DFT results

We ran r²SCAN on c-BN(110) contacted by RhSn and found that its energy per unit interface area is 3.70 J/m^2. We ran r²SCAN on CdTe(110) contacted by TiAl2 and found that its energy per unit interface area is 1.10 J/m^2. When GaN(0001) contacted by La is calculated with r²SCAN, the energy per unit interface area is -0.53 J/m^2. When 3C-SiC(110) contacted by La is calculated with r²SCAN, the energy per unit interface area is 1.14 J/m^2. When ZrN on Ga2AsSb(001) is calculated with r²SCAN, the energy per unit interface area is 1.28 J/m^2. We ran r²SCAN on Os on ZnO(10-10) and found that its energy per unit interface area is 3.24 J/m^2. When TiAl3 on SiGe(001) is calculated with r²SCAN, the energy per unit interface area is 1.01 J/m^2. When YTe on β-Ga2O3(-201) is calculated with r²SCAN, the energy per unit interface area is -3.30 J/m^2. We ran r²SCAN on SrGe on AlN(000-1) and found that its energy per unit interface area is 1.57 J/m^2. We ran r²SCAN on AlN(0001) contacted by Ni2Si and found that its energy per unit interface area is 2.52 J/m^2. When V3Si on Si(001), with segregated P is calculated with r²SCAN, the energy per unit interface area is 0.86 J/m^2. When 4H-SiC(0001) contacted by Tm is calculated with r²SCAN, the energy per unit interface area is 0.33 J/m^2. When diamond(111) contacted by Au is calculated with r²SCAN, the energy per unit interface area is 4.57 J/m^2. We ran r²SCAN on Cr3Si on Si(001), with segregated Al and found that its energy per unit interface area is 1.70 J/m^2. When Si(111) contacted by ZrSi, with Zn segregated at the interface is calculated with r²SCAN, the energy per unit interface area is 0.97 J/m^2. We ran r²SCAN on GaN(0001) contacted by AuAl2 and found that its energy per unit interface area is 0.59 J/m^2. We ran r²SCAN on Ge(100) contacted by ScPt and found that its energy per unit interface area is 0.55 J/m^2. When Ge(100) contacted by ScGe is calculated with r²SCAN, the energy per unit interface area is 0.79 J/m^2. When Si(110) contacted by Ni2Ga3 is calculated with r²SCAN, the energy per unit interface area is 0.99 J/m^2. When GaAs(100) contacted by ZrVSi is calculated with r²SCAN, the energy per unit interface area is -0.49 J/m^2. When CdZnTe2(001) contacted by BaSi6 is calculated with r²SCAN, the energy per unit interface area is -0.93 J/m^2. We ran r²SCAN on SiGe(110) contacted by Tl and found that its energy per unit interface area is 0.85 J/m^2. When Ag/Co is calculated with r²SCAN, the specific interface energy σ_int is 1.13 J/m^2 and the interfacial work of separation is 2.185 J/m^2. We ran r²SCAN on VPd3 on 3C-SiC(110) and found that its energy per unit interface area is 1.45 J/m^2.